DFT results

* amorphous HfO$_{2}$ film surface with an areal OH density of 6.7/nm², reaction C3H4F3S* + H* → CF3C2H4SH at a full inhibitor layer of CF3C2H4SH (bound by CF3C2H4SH + OH* → C3H4SF3* + H2O; 3.3 per nm²), simulation cell cross-section 1.19 nm²: rev-vdW-DF2//r2SCAN+rVV10 (remark: r2SCAN+rVV10 missed its lab check on layers' densities and losses; one patch of a glass that a learned potential made) reaction energy (to the adsorbed products) 0.93 eV, reaction energy (to the separated products) 2.23 eV, desorption energy of the gaseous product 1.30 eV
* amorphous SiO$_{2}$ with a methylated surface, used as a model of SiOCH, having 2.8 Si-CH$_{3}$ and 1.4 OH per square nanometer, reaction O-[C3H9Si]* + SiH(NMe2)3 → O-SiH(NMe2)2* + [C3H9Si]NMe2 (SiH(NMe2)3 = tris(dimethylamino)silane) at a full inhibitor layer of (dimethylamino)trimethylsilane (bound by SiMe3(NMe2) + H* → SiC3H9* + C2H7N; 0.7 per nm²), simulation cell cross-section 1.45 nm²: ωB97M-V//r2SCAN+rVV10 (remark: not checked against measurements; one patch of a glass that a learned potential made; the slab may have a lower form) reaction energy (from the separated reactants to the adsorbed products) -0.50 eV, reaction energy (from the separated reactants to the separated products) -0.12 eV
* clean (0001) surface of ruthenium, reaction [C6H15O3Si]* + HfCp2Me2 → Me* + [C6H15O3Si]Hf(C5H5)2Me* (HfCp2Me2 = bis(cyclopentadienyl)dimethylhafnium) at a full inhibitor layer of trimethoxy(propyl)silane (bound by Si(nPr)(OMe)3 → SiC6H15O3* + ½ H2; 1.9 per nm²), less one molecule per cell,, simulation cell cross-section 1.57 nm²: optB88-vdW//r2SCAN+rVV10 (remark: not checked against measurements) reaction energy (from the separated reactants to the adsorbed products) -0.50 eV
* amorphous RuO$_{2}$ film on Ru(0001) bearing 3.8 OH/nm² (model of the native oxide on Ru), reaction O-H* + HfCp(OMe)3 → O-Hf(C5H5)(OMe)2* + MeOH (HfCp(OMe)3 = (cyclopentadienyl)trimethoxohafnium), simulation cell cross-section 1.57 nm²: RPBE//r2SCAN+rVV10 (remark: not checked against measurements; a structure isn't fully relaxed; its electronic state is in doubt; one patch of a glass that a learned potential made; the path is probably at a poor site) reaction energy (from the separated reactants to the adsorbed products) 0.43 eV, desorption energy of the gaseous product 0.13 eV
* clean (110) surface of molybdenum, reaction MoO2Cl2 → MoO2Cl* + Cl* at a full inhibitor layer of CF3C2H4SH (bound by CF3C2H4SH → C3H4SF3* + ½ H2; 5.9 per nm²), less one molecule per cell,, simulation cell cross-section 1.54 nm²: rev-vdW-DF2//r2SCAN+rVV10 (remark: not checked against measurements; the reference layer relaxed to a lower form) reaction energy (from the separated reactants to the adsorbed products) -2.39 eV
* Si(100)-(2×1), with one NH2 and one H on each dimer, and every NH2 on the same side of the row, reaction Si-H* + Hf(MeCp)2Me(OMe) → Si-Hf(MeCp)2(OMe)* + CH4 (Hf(MeCp)2Me(OMe) = methoxo(methyl)bis(methylcyclopentadienyl)hafnium), 1.18 nm² cell: r2SCAN+rVV10 (remark: not checked against measurements; the gaseous product is hardly bound there) reaction energy (from the separated reactants to the adsorbed products) -0.21 eV
* β-Si3N4(0001) with 6.0 OH and 6.0 NH per nm², carrying the product of O-H* + Ru(PhEt)(Et-chd) → O-Ru(PhEt)(Et-chd·H)*, reaction Ru(PhEt)(Et-chd·H)* + H2 → Ru(Et-chd·H)(H2)* + PhEt (with further changes of bonds), simulation cell cross-section 1.50 nm²: rev-vdW-DF2//r2SCAN+rVV10 (remark: not checked against measurements; other bonds change too; the slab has a lower form) reaction energy (from the separated reactants to the separated products) -0.13 eV
* monoclinic ZrO$_{2}$($\bar{1}$11), hydroxylated (4.5 bridging OH per nm²), reaction Ru(acac)2(CO)2 → RuC12H14O6* (in which its C bonds to the surface's O; Ru(acac)2(CO)2 = bis(acetylacetonato)dicarbonylruthenium), simulation cell cross-section 1.33 nm²: r2SCAN+rVV10 (remark: not checked against measurements) reaction energy (from the separated reactants to the adsorbed products) -1.69 eV